DFT results

When the reaction O-H* + Ru(EtCp)2 → O-Ru(EtCp)* + EtCpH (Ru(EtCp)2 = bis(ethylcyclopentadienyl)ruthenium) at a full inhibitor layer of butyl(dimethylamino)dimethylsilane (bound by SiMe2(nBu)(NMe2) + H* → SiC6H15* + C2H7N; 2.1 per nm²) on a-SiO2 (4.1 OH/nm²) (1.45 nm² slab cell, gas phase at 10 Pa) is calculated with transition-state theory on r2SCAN+rVV10 (remark: not checked against measurements; one patch of a glass that a learned potential made; the separated products may be too high; the slab has a lower form; with estimated vibrations), the log10 of the pre-exponential of the product desorption step in s⁻¹ at 250 °C is 20.5 and the 250 °C desorption rate constant of the gaseous product, as log10(k/s⁻¹) is 12.6.